First-principles data

crystal & symmetry & case & method & remark & result \\
\hline
AlBNAs & P3m1 & on the lattice of AlBNP & rVV10 & doubtful & density of states within about 0.2 eV of the Fermi energy 0.219 states/eV per atom \\
YGa$_2$ & P6/mmm & - & r2SCAN & - & density of states within about 0.2 eV of the Fermi energy 0.357 states/eV per atom; average Fermi velocity 6.938 10⁵ m/s; G$_{Hill}$ 63.54 GPa; polycrystalline Young's modulus (Hill) 151.5 GPa; elastic constant C$_{11}$ 200.9 GPa; elastic constant C$_{12}$ 56.47 GPa \\